{"formula": "FeB-type TiSi", "case": "element: H", "xc": "DFT (r2SCAN)", "average binding energy Eb of H inserted into the lattice voids [eV]": -0.35, "volumetric strain ΔV/V0 due to filling with H [%]": 0.9, "number of H atoms inserted per formula unit": 0.25}
{"formula": "Zr3AsTe3", "sg": "P21/m", "case": "element: H", "xc": "r²SCAN+rVV10", "average binding energy Eb of H inserted into the lattice voids [eV]": -0.20, "volumetric strain ΔV/V0 due to filling with H [%]": 2.0, "number of H atoms inserted per formula unit": 1}